Calculated properties

Q: What does transition-state theory on ωB97M-V//r2SCAN+rVV10 give for the reaction [C8H11O2Si]* + Mo(CO)6 → [C8H11O2Si]Mo(CO)5* + CO at a full inhibitor layer of trimethoxy(phenyl)silane (bound by SiPh(OMe)3 + H* → SiC8H11O2* + CH4O; 2.1 per nm²) on amorphous SiO2 with 4.1 OH per nm² (1.45 nm² cell, gas at 10 Pa) (remark: not checked against measurements; one patch of a glass that a learned potential made; the slab has a lower form; with estimated vibrations)?
A: The Arrhenius parameter E_a for the rate constant from the adsorbed state at 250 °C is 1.16 eV, the log10(k/s⁻¹) from the adsorbed state at 250 °C is 1.9, the log10 of the back-reaction rate constant in s⁻¹ at 250 °C is 7.1, the k_B T² d ln k_des/dT for the gaseous product at 250 °C is 0.16 eV, the log10 of the rate coefficient for desorption of the gaseous product in s⁻¹ at 250 °C is 12.0 and the log10 of the reaction probability at 250 °C is -9.3.

Q: What does transition-state theory on rev-vdW-DF2//r2SCAN+rVV10 give for the reaction Mo(cht)(CO)3 → Mo(cht)(CO)2* + CO (Mo(cht)(CO)3 = tricarbonyl(cycloheptatriene)molybdenum) at a full inhibitor layer of butanal (bound by butanal → C4H8O*; 0.9 per nm²) on a-Si3N4 with 4.3 NH2/nm² and 4.3 NH/nm² (1.16 nm² cell, gas at 10 Pa) (remark: not checked against measurements; an unconfirmed saddle; its edge-sharing tetrahedra may be unusually reactive; one patch of a glass that a learned potential made; the slab has a lower form; with estimated vibrations)?
A: The Arrhenius parameter E_a for the rate constant from the adsorbed state at 250 °C is 1.41 eV, the log10(k/s⁻¹) from the adsorbed state at 250 °C is -1.0, the log10 of the back-reaction rate constant in s⁻¹ at 250 °C is 6.3 and the log10 of the reaction probability at 250 °C is -12.2.

Q: What does transition-state theory on optB88-vdW//r2SCAN+rVV10 give for the reaction [C5H14NSi]* + Mo(NtBu)2(NMe2)2 → NMe2* + [C5H14NSi]Mo(NtBu)2(NMe2)* (Mo(NtBu)2(NMe2)2 = bis(tert-butylimido)bis(dimethylamido)molybdenum) at a full inhibitor layer of (dimethylamino)trimethylsilane (bound by SiMe3(NMe2) → SiC5H14N* + ½ H2; 2.0 per nm²) on bare W(110) surface (1.48 nm² cell, gas at 10 Pa) (remark: not checked against measurements; its electronic state is in doubt; with estimated vibrations)?
A: The Arrhenius parameter E_a for the rate constant from the adsorbed state at 250 °C is 2.11 eV, the log10(k/s⁻¹) from the adsorbed state at 250 °C is -11.1 and the log10 of the site-normalized forward reaction rate in s⁻¹ at 250 °C, treating the reaction as irreversible is -18.6.

Task: estimate the transition-state theory on rev-vdW-DF2//r2SCAN+rVV10 result for the reaction Ru(EtCp)2 → C14H17Ru* + H* (by C-H scission; Ru(EtCp)2 = bis(ethylcyclopentadienyl)ruthenium) on bare Ru(0001) surface (1.01 nm² cell, gas at 10 Pa) (remark: this method missed its lab check on sticking probabilities; a higher saddle may lie on the way; crowded by its periodic images; the adsorbed molecule has a nearly broken bond).
Answer: Arrhenius parameter E_a for the rate constant from the adsorbed state at 250 °C 0.21 eV and log10(k/s⁻¹) from the adsorbed state at 250 °C 10.9